Crystal  Space group  Method  Result
chalcopyrite BeSiP$_{2}$  -  PBEsol, with the gap widened to HSE06's  ε$_{∞}$ (scissor-corrected to the HSE06 gap) 8.4; ε$_{static}$ (E$_{g}$ widened to the HSE06 value) 9.6
orthorhombic K$_{3}$SmO$_{3}$  No. 74  PBEsol, with HSE06's band energies  relative contribution of acoustic phonons to the resistivity for conduction electrons, to the nearest 5 per cent 0.00 %; electron momentum relaxation time 11 fs; best-axis electron mobility from a full-matrix-element calculation 33 cm²/(V s); magnitude of the Seebeck coefficient at an electron concentration of 10¹⁸ cm⁻³ in that model 370 uV/K; HSE06 electron DOS effective mass 0.56 m_e; n-type weighted mobility μ$_{n}$(m$_{d}$*/m$_{0}$)^(3/2) 13 cm²/(V s)